{"formula": "Na2Pa2PuSe6", "sg": "C2/m", "xc": "HSE06", "calculated VBM–CBM gap [eV]": 0.3}